Computed values

* Ru(0001) slab with an ordered (2×2) overlayer of O adatoms in threefold hcp positions (¼ monolayer), surface Ru atom (bonded to O and 9 Ru, and to Br of the adsorbate; 1.1 Å below the adsorbate-free surface's top heavy atom; one of 3 alike) beside reacted HBr (split into Br (on Ru) and H (on Ru)), adsorbed at an areal density of 0.99/nm²: RPBE ΔSCF on r2SCAN+rVV10 geometries (remark: other products may be lower) core-level Ru 3d5/2 binding energy (from the Fermi level, calibrated to one measured line) 280.18 eV, core-level Ru 3d5/2 binding-energy shift (relative to the substrate's own line) 0.19 eV